PBE+D3(BJ) run on MnFeSeTe (Pmm2) finished: E_form = -0.19 eV/atom